Computed values

## Si at the Σ5 (310)[001] symmetric tilt grain boundary in fcc Ir, most stable interstitial site, one solute atom per 0.94 nm²
r2SCAN results
remark: this method missed its lab check
ΔE_seg (bulk Ir substitutional reference, negative = exothermic segregation): -0.91 eV